DFT results

Q: What does PBE+D3(BJ) give for WNbS$_3$Se [P3m1, no. 156] (-1.6% biaxial strain in the (0001) plane)?
A: The mean density of states in a window of roughly ±0.2 eV centred on E$_F$ is 0.439 states/eV per atom.

Q: What does LDA give for TaSiGe$_2$ [P$\bar{4}$m2, no. 115] (remark: doubtful: the cell isn't fully relaxed)?
A: The mean density of states in a window of roughly ±0.2 eV centred on E$_F$ is 0.740 states/eV per atom and the ⟨v$_F$⟩ is 3.603 10⁵ m/s.

Q: What does PBEsol give for L12-ordered Au$_3$Ag?
A: The mean density of states in a window of roughly ±0.2 eV centred on E$_F$ is 0.263 states/eV per atom and the ⟨v$_F$⟩ is 10.04 10⁵ m/s.

Q: What does PBEsol give for antiperovskite Co$_4$N?
A: The mean density of states in a window of roughly ±0.2 eV centred on E$_F$ is 1.329 states/eV per atom, the spin polarization around the Fermi energy is -79.11 %, the isotropic shear modulus μ (Hill approximation) is 111.2 GPa, the modulus of elasticity (Hill average) is 290.8 GPa, the elastic modulus C$_{11}$ is 460.7 GPa and the elastic modulus C$_{12}$ is 147.4 GPa.

Q: What does PBEsol give for BiIn [F$\bar{4}$3m, no. 216] (+3% biaxial strain in the (110) plane) (remark: doubtful)?
A: The mean density of states in a window of roughly ±0.2 eV centred on E$_F$ is 0.117 states/eV per atom and the strain energy is 10.78 meV per atom.

Q: What does PBEsol give for HfZrVTe6 [P3m1]?
A: The mean density of states in a window of roughly ±0.2 eV centred on E$_F$ is 0.490 states/eV per atom, the spin polarization around the Fermi energy is 43.16 % and the highest spin moment of any atom is 1.610 μ_B.

Task: estimate the r2SCAN result for TiLaO$_3$ [R$\bar{3}$c, no. 167] (at 2 GPa).
Answer: mean density of states in a window of roughly ±0.2 eV centred on E$_F$ 0.459 states/eV per atom

Q: What does r2SCAN give for GeHf3C3Sn [P3m1]?
A: The mean density of states in a window of roughly ±0.2 eV centred on E$_F$ is 0.244 states/eV per atom.

Q: What does vdW-DF-C09 give for L12 Ga$_3$Sc [Pm$\bar{3}$m, no. 221]?
A: The mean density of states in a window of roughly ±0.2 eV centred on E$_F$ is 0.452 states/eV per atom and the ⟨v$_F$⟩ is 6.065 10⁵ m/s.

Task: estimate the PBEsol result for Sr$_2$AsH [P4/mmm, no. 123] (remark: doubtful).
Answer: mean density of states in a window of roughly ±0.2 eV centred on E$_F$ 0.054 states/eV per atom

Q: What does PBE give for Nb$_3$HfSi$_4$ [Pmmm, no. 47] (at 16 GPa)?
A: The mean density of states in a window of roughly ±0.2 eV centred on E$_F$ is 0.468 states/eV per atom.

Q: What does r2SCAN give for Be2YNbSi2 [P-3m1] (-2% biaxial strain in the (0001) plane)?
A: The mean density of states in a window of roughly ±0.2 eV centred on E$_F$ is 0.193 states/eV per atom.